DFT results

Formula; Space group; Case; Method; Remark; Result; lab value
HfGeSi₂O₈; I4̄m2, tetragonal; -; hybrid DFT (HSE06); -; computed smallest direct gap 3.288 eV; -
antiperovskite Co₃InN; -; spins antiparallel between neighbouring (111) planes; DFT (PBEsol); -; "density 9.377 g/cm³; mean distance to the nearest neighbour 2.047 Å"; -
Ir3Co5Si8; Cm; -; DFT (PBEsol); doubtful: it includes the strain energy of another functional's geometry; energy of formation -0.7 eV/atom; -
ReSTe; -; 2D slab; revPBE; doubtful; work function 3.7 eV; -
NaBiS2; R-3m; -; DFT (PBEsol); -; static permittivity 39; -
hexagonal perovskite CsMgCl₃; -; uniaxial strain ε = -0.75% along [0001]; PET-MAD-S 1.6 (machine-learned potential); -; "energy relative to the unstrained cell 0.321 meV/atom; uniaxial stress, positive in tension -0.468 GPa"; -
TaSi2C3; P3m1; +1% biaxial strain in the (0001) plane; DFT (PBEsol); -; "lattice constant a 3.189 Å; lattice constant c 8.009 Å; density 6.432 g/cm³; mean distance to the nearest neighbour 1.940 Å; shortest distance from Ta to its first shell of neighbours 2.044 Å; longest distance from Ta to its first shell of neighbours 2.149 Å"; -
La₃V₃Tl₂C₂; P4̄m2, tetragonal; cell parameters taken from Sc₃V₃Tl₂C₂; DFT (PBE); doubtful; "mean distance to the nearest neighbour 2.253 Å; mean distance from the La site to its 2 nearest neighbours 2.297 Å"; -
GeZn₂O₃; Cm, monoclinic; -; DFT (PBEsol); -; hole mass (harmonic mean over directions) 1.615 m_e; -
KZnCO₃F; P6̄m2, hexagonal; -; DFT (r2SCAN); -; mean electron mass 0.42 m_e; -
VNbP₂; P3m1, trigonal; at 6 gigapascals; DFT (PBEsol); doubtful; mean Fermi velocity 2.605 10⁵ m/s; -
In₃GaO₆; R3, rhombohedral; -; PET-MAD-S 1.6 (machine-learned potential); -; volume 12 Å³/atom; -
Pd₂Ni₂GeSi₃; Pm, monoclinic; -; PET-OMat-S (machine-learned potential); -; energy of formation -0.4 eV/atom; -
WSeTe; Cm, monoclinic; under biaxial strain of +1.6% in the (001) plane, other dimensions fixed; rVV10; -; "hole mass (harmonic mean over directions) 1.192 m_e; energy relative to the unstrained cell 4.017 meV/atom; mean in-plane stress, positive in tension 1.590 GPa"; -
Cu4In3AlO8; P2/m; at 6 GPa; DFT (PBEsol); doubtful; hole mass (harmonic mean over directions) 1.419 m_e; -
Si₄Ge₃Sn; Pm, monoclinic; -2% isotropic strain within the (001) plane; DFT (PBEsol); -; "lattice constant a 6.436 Å; lattice constant b 3.901 Å; lattice constant c 6.971 Å; density 4.260 g/cm³; mean distance to the nearest neighbour 2.374 Å; shortest distance from Sn to its first shell of neighbours 2.511 Å"; -
TaNbP₂; Pmm2, orthorhombic; -; DFT (r2SCAN); -; "density of states within about 0.2 eV of the Fermi level 0.167 states/eV per atom; mean Fermi velocity 3.677 10⁵ m/s"; -
Co; Fm-3m; -; DFT (r2SCAN); -; net moment 1.8 μB/atom; saturation moment per atom 1.7 μB (fcc, bulk phase value)
NaVOSe; Pmm2, orthorhombic; -; DFT (PBEsol); -; "density of states within about 0.2 eV of the Fermi level 0.368 states/eV per atom; mean Fermi velocity 2.640 10⁵ m/s; spin polarisation near the Fermi level 99.89 %; largest spin moment on one atom 1.822 μB"; -
YCrO₃; Pnma, orthorhombic; under biaxial strain of +2% in the (100) plane, other dimensions fixed; DFT (PBE); not the ground state; net moment 0.6 μB/atom; -
Cd2Zn3SeTe4; Imm2; -; DFT (LDA); -; hole mass (harmonic mean over directions) 0.163 m_e; -
BaCaTi₂O₆; Pm, monoclinic; -; DFT (PBEsol); -; "lattice constant a 3.887 Å; lattice constant b 5.568 Å; lattice constant c 5.620 Å; density 5.040 g/cm³; mean distance to the nearest neighbour 2.023 Å; β of the conventional cell 90.03 °"; -
Zr3TiO8; C222; -; r2SCANh; -; computed band gap 4.3 eV; -
Pd₅CaSe; P4/mmm, tetragonal; -; DFT (PBEsol); -; "density 9.312 g/cm³; mean distance to the nearest neighbour 2.608 Å; lattice constant a 4.049 Å; lattice constant c 7.084 Å; mean distance from the Ca site to its 12 nearest neighbours 2.881 Å"; -
Ta₂W₂Mo; I4mm, tetragonal; +1% isotropic strain within the (001) plane; PET-OMat-S (machine-learned potential); -; volume 17 Å³/atom; -
SnSi₂; I4̄m2, tetragonal; -; DFT (r2SCAN); -; "elastic constant C33 122.8 GPa; elastic constant C44 58.84 GPa; Poisson's ratio (Hill average) 0.226; Vickers hardness (empirical estimate) 7.354 GPa; longitudinal speed of sound in a polycrystal 5.917 km/s; transverse speed of sound in a polycrystal 3.519 km/s"; -
NaNbO₃; R3m, rhombohedral; +1.5% isotropic strain within the (0001) plane; SevenNet-0 (machine-learned potential); -; "energy relative to the unstrained cell 4.189 meV/atom; mean in-plane stress, positive in tension 3.395 GPa"; -
PtPd₂; Immm, orthorhombic; -; DFT (PBEsol); -; "density of states within about 0.2 eV of the Fermi level 2.080 states/eV per atom; mean Fermi velocity 2.755 10⁵ m/s"; -
orthorhombic SrRuO₃; -; under biaxial strain of +2.4% in the (100) plane, other dimensions fixed; DFT (PBEsol); -; "energy relative to the unstrained cell 16.45 meV/atom; mean in-plane stress, positive in tension 9.147 GPa"; -
In₇AlP₆As₂; Pm, monoclinic; -; SCAN; doubtful: it includes the strain energy of another functional's geometry; energy of formation -0.4 eV/atom; -
MoCrSi₂; P2₁, monoclinic; +0.8% isotropic strain within the (100) plane; DFT (r2SCAN); -; "density of states within about 0.2 eV of the Fermi level 0.837 states/eV per atom; energy relative to the unstrained cell 2.404 meV/atom; mean in-plane stress, positive in tension 3.413 GPa"; -
Co₃Fe; Pm3̄m, cubic; -; DFT (PBE); -; bulk modulus 202 GPa; -